{"compound": "N2 Zr3", "space_group": "R-3m", "system": "under 3 GPa pressure", "method": "PET-OMat-S (machine-learned potential)", "wavenumber of the lowest-lying optical phonon at the Brillouin zone centre (negative if imaginary) [cm⁻¹]": 110.4}